DFT results

Within DFT-r2SCAN, In4AlPSb4 (Imm2) is found to have an E_f of -0.25 eV atom⁻¹.

Sb substituting for Sn in TlHSnF6 (P1) (1 in 4) was studied in DFT-r2SCAN, where its total magnetization of the cell equals 1 μ_B and its largest local magnetic moment (spin contribution) equals 0.174 μ_B.

The (110) face of Bi2Ti2O7 (bismuth pyrotitanate) (C2/m, No. 12) (16.7-Å-thick slab) was studied in DFT-HSE06, where its ionisation energy equals 6.89 eV.

A neutral missing Ge atom (VGe) (5-fold site) in Ir5Ge7 (I4mm, No. 107) (36-atom supercell, Ge-rich conditions) was studied in rev-vdW-DF2 (remark: doubtful: it includes the strain energy of another functional's geometry), where its defect formation enthalpy ΔHf equals 2.41 eV.

Within DFT-r2SCAN, a neutral missing P atom (VP) (site 3 of 3) in In6NP5 (Pmm2, No. 25) (supercell size: 24 atoms, reference: pure elements) is found to have a defect formation enthalpy ΔHf of 2.55 eV.

Within DFT-PBEsol, BaScAuTe3 (P2_1/m, No. 11) is found to have a wavenumber of the lowest-lying optical phonon at the Brillouin zone centre (negative if imaginary) of 22.15 1/cm.

The (11-20) surface of SrRhAs (P63/mmc) (4.2 Å film) was studied in TM (remark: doubtful: it includes the strain energy of another functional's geometry), where its γ_surf equals 1.12 J m⁻².

The (110) surface of V2MoAu (P4/mmm) (6.6 Å film) was studied in r2SCAN+D3(BJ)+SOC, where its γ_surf equals 2.69 J m⁻².